Formula & Symmetry & System & Theory & Near-Fermi-level density of states (DOS, window half-width ≈ 0.4 eV) [states/eV per atom] \\
\hline
Ba$_4$Cu$_3$O$_6$Se & Im$\bar{3}$m, cubic & neutral selenium-on-copper antisite, 28-atom cell & HISS+SOC & 0.107 \\
Hf2Si & I4/mcm & Be substituting for Si, 1 in 8 & optB86b-vdW & 0.640 \\